First-principles data

| crystal | case | functional | remark | thermochemical onset at 0 K [eV] |
|---|---|---|---|---|
| gas-phase dissociative electron attachment e⁻ + AsMe2Ph → AsMe2⁻ + Ph | - | r2SCAN-D4//ωB97X-D3(BJ) | not checked against measurements | 2.38 |
| dissociative electron attachment to gas-phase WO(OH)2 forming OH⁻ and WO(OH) | - | r2SCAN-D4//ωB97X-D3(BJ) | not checked against measurements | 3.57 |
| gas-phase dissociative ionization e⁻ + BCl2(OMe) → BCl(OMe) + Cl⁺ + 2 e⁻ | - | PBE0-D3(BJ)//ωB97X-D3(BJ) | not checked against measurements | 18.05 |
| neutral loss of OH on electron ionization of gaseous Ge(OH)4 (products: Ge(OH)3⁺ + OH + 2 e⁻) | - | CCSD(T)//ωB97X-D3(BJ) | not checked against measurements | 12.23 |
| gas-phase dissociative ionization e⁻ + InCl3(NCMe) → InCl3⁺ + MeCN + 2 e⁻ | NCMe: acetonitrile | ωB97M-V//ωB97X-D3(BJ) | not checked against measurements | 11.95 |
| dissociative ionization of gas-phase AlH2(SH) by electron impact to give AlH(SH)⁺ + H + 2e⁻ | - | ωB97M-V//ωB97X-D3(BJ) | not checked against measurements | 10.63 |
| gas-phase dissociative attachment (e + TeO2(OH)2 → OH + TeO2(OH)⁻) | - | CCSD(T)//ωB97X-D3(BJ) | not checked against measurements | -1.13 |
| gas-phase dissociative electron attachment e⁻ + HNEtMe → CH3NHCHCH3 + H⁻ | parent molecule: ethylmethylamine | CCSD(T)//ωB97X-D3(BJ) | not checked against measurements | 3.15 |
| dissociative ionization of gas-phase POCl2 by electron impact to give PCl2⁺ + O + 2e⁻ | - | r2SCAN-D4//ωB97X-D3(BJ) | not checked against measurements | 13.70 |
| dissociative ionization of gas-phase TeBr2 by electron impact to give TeBr⁺ + Br + 2e⁻ | - | CCSD(T)//ωB97X-D3(BJ) | not checked against measurements | 10.67 |
| gas-phase dissociative electron attachment e⁻ + InMe(NEt2) → In(NEt2) + CH3⁻ | - | ωB97M-V//ωB97X-D3(BJ) | not checked against measurements | 0.73 |
| the gas-phase dissociative electron attachment e⁻ + NbO(NH2) → NbO⁻ + NH2 | - | PBE0-D3(BJ)//ωB97X-D3(BJ) | not checked against measurements | 2.58 |
| gas-phase reaction e + SiHClI2 → SiClI2 + H⁺ + 2e | - | r2SCAN-D4//ωB97X-D3(BJ) | not checked against measurements | 17.02 |
| the gas-phase ion-pair formation e⁻ + SiEtCl2 → SiEtCl⁺ + Cl⁻ + e⁻ | - | ωB97M-V//ωB97X-D3(BJ) | not checked against measurements | 8.07 |
| ion-pair process e⁻ + W(CO)4(PF3) → [W(CO)3(PF3)]⁻ + [CO]⁺ + e⁻ (gas phase) | - | r2SCAN-D4//ωB97X-D3(BJ) | not checked against measurements | 13.70 |
| gas-phase dissociative electron attachment e⁻ + W(O)Me2 → W(O)Me⁻ + CH3 | - | r2SCAN-D4//ωB97X-D3(BJ) | not checked against measurements; a ground state's spin is unsure | 2.02 |
| the gas-phase dissociative ionization e⁻ + RhBr2 → RhBr + Br⁺ + 2 e⁻ | - | PBE0-D3(BJ)//ωB97X-D3(BJ) | not checked against measurements | 14.42 |
| gas-phase ion-pair formation e⁻ + AlCl(NHMe) → AlCl⁻ + NHMe⁺ (rearranged) + e⁻ | - | CCSD(T)//ωB97X-D3(BJ) | not checked against measurements | 7.99 |
| electron-induced dipolar dissociation of gaseous NbCl5(OH2) into Cl⁻ and NbCl4(OH2)⁺ | - | B2GP-PLYP-D3(BJ)//ωB97X-D3(BJ) | not checked against measurements | 6.80 |
| gas-phase ion-pair formation e⁻ + BH2(NMe3) → BH2⁻ + NMe3⁺ + e⁻ | - | ωB97M-V//ωB97X-D3(BJ) | not checked against measurements; a ground state's spin is unsure | 9.11 |
| neutral loss of N2 on electron ionization of gaseous Ru(CO)(N2) (products: Ru(CO)⁺ + N2 + 2 e⁻) | - | r2SCAN-D4//ωB97X-D3(BJ) | not checked against measurements | 8.88 |
| gas-phase dissociative ionization e⁻ + Mo(C4H6)(CO)2 → Mo(CO)2 + 1,3-C4H6⁺ + 2 e⁻ | ligand: butadiene | r2SCAN-D4//ωB97X-D3(BJ) | not checked against measurements; a ground state's spin is unsure | 11.62 |
| gas-phase dissociative electron attachment e⁻ + HfCl4(PMe3) → HfCl3(PMe3) + Cl⁻ | - | PBE0-D3(BJ)//ωB97X-D3(BJ) | not checked against measurements | 1.50 |
| the gas-phase dissociative electron attachment e⁻ + AlMe2Ph → AlMe2 + Ph⁻ | - | r2SCAN-D4//ωB97X-D3(BJ) | not checked against measurements | 2.86 |
| the gas-phase dissociative ionization e⁻ + AlMe(OAc) → AlMe⁺ + OAc + 2 e⁻ | - | B2GP-PLYP-D3(BJ)//ωB97X-D3(BJ) | not checked against measurements | 11.87 |
| dissociative electron attachment to gas-phase SnF2(NH2) forming NH2⁻ and SnF2 | - | ωB97M-V//ωB97X-D3(BJ) | not checked against measurements | 0.36 |
| the gas-phase dissociative electron attachment e⁻ + Si(SiCl3) → Si + SiCl3⁻ | - | CCSD(T)//ωB97X-D3(BJ) | not checked against measurements | -0.23 |
| the gas-phase dissociative ionization e⁻ + Al(O)Me → AlO + CH3⁺ + 2 e⁻ | - | r2SCAN-D4//ωB97X-D3(BJ) | not checked against measurements | 13.01 |
| gas-phase dissociative electron attachment e⁻ + Ta(NtBu)F3 → Ta(NtBu)F2⁻ + F | - | PBE0-D3(BJ)//ωB97X-D3(BJ) | not checked against measurements | 5.06 |
| gas-phase dissociative ionization e⁻ + Si(vinyl)F → Si(vinyl) + F⁺ + 2 e⁻ | - | r2SCAN-D4//ωB97X-D3(BJ) | not checked against measurements | 23.63 |
| gas-phase dissociative electron attachment e⁻ + InH2(NEtMe) → InH2⁻ + NEtMe | - | CCSD(T)//ωB97X-D3(BJ) | not checked against measurements | 1.38 |
| gas-phase reaction e + ZrHCl3 → ZrCl3 + H⁺ + 2e | - | ωB97M-V//ωB97X-D3(BJ) | not checked against measurements | 16.36 |